Simulation summary

Compound  Case  Theory  Remark  Initial-state Ga 1s core-level binding energy shift relative to the Ga average in the defect-free film [eV]  Ga 1s binding energy shift in the initial-state approximation, relative to the same atom without the defect [eV]
InGaZnO4 (amorphous, low density, 5.53 g/cm³)  Ga atom (bonded to 4 O; 3.53 Å from the defect) at an O vacancy (charge 0; the missing O was bonded to 2 In and 1 Ga; nearest metals Ga at 1.8 Å, In at 1.8 Å, In at 2.7 Å, Ga at 2.9 Å and Zn at 3.3 Å)  DFT (r2SCAN)  not checked against measurements; a learned potential made the glass; with the core hole its sign may differ  -0.11  0.07